Calculated properties

TiO2 (titanium dioxide) (P6222) / DFT (LDA) / effective mass of electrons: 1.13 mₑ; vs experiment: TiO2 (anatase, I41/amd): electron mass 1 m_e (smallest effective mass, slightly oxygen-deficient)
K2Ti7V2O19 (C2/m) / PBE+U / formation energy per atom: -3.1 eV per atom
Cu2InScO4 (P-3m1) / DFT-PBE / average volume per atom: 14 Å³ per atom
HgZn4S5 (R3m) / Stillinger-Weber (force field) / Hill-averaged shear modulus GH: 23.87 GPa / polycrystalline Young's modulus (Hill): 65.12 GPa / stiffness matrix element C11: 111.8 GPa / stiffness matrix element C12: 61.08 GPa / stiffness matrix element C13: 63.25 GPa / stiffness matrix element C33: 122.0 GPa
PdZrP2 (P4/nmm) / SevenNet-0 (machine-learned potential) / formation energy per atom: -0.9 eV per atom
ordered KCdP0.5Sb0.5 (P3m1) / DFT-PBE (remark: without LO-TO splitting) / ω_max(Γ): 181 1/cm
ZrS2, sheet, +1.5% uniaxial strain along a shortest lattice vector / PBE0@PBE / electron affinity χ: 4.5 eV
ordered AlP0.5Sb0.5 (R3m) / PBE+D3 / lowest Γ-point phonon frequency excluding acoustic modes (imaginary reported as negative): 72.28 1/cm
Ga2Al2Sb3As (Amm2) / DFT-PBE / average volume per atom: 28 Å³ per atom
GePbCSn (P3m1) / PET-OMat-S (machine-learned potential) (remark: doubtful: it includes the strain energy of another functional's geometry) / formation energy per atom: 0.7 eV per atom
ordered Ba0.5Sr0.5CrO3 (Fm-3m), +3% biaxial strain in the (001) plane, other dimensions held / DFT-PBEsol / calculated band gap: 0.0 eV
PtB (P63/mmc) / DFT-PBEsol / calculated band gap: 0.0 eV
InSc3N4 (C2/m) / DFT-PBEsol / orientationally averaged effective hole mass (harmonic average): 0.583 mₑ
AgCuAl (C2/m) / DFT-PBEsol / lowest Γ-point phonon frequency excluding acoustic modes (imaginary reported as negative): 76.72 1/cm
PtNi3Si4 (Pmc21), +1.5% biaxial strain in the (001) plane / PET-MAD-S 1.6 (machine-learned potential) / average volume per atom: 13 Å³ per atom
GaS (gallium(II) sulfide), 2D sheet, +1.5% uniaxial strain in its plane, at right angles to a shortest lattice vector / HSE06@PBE / calculated band gap: 3.2 eV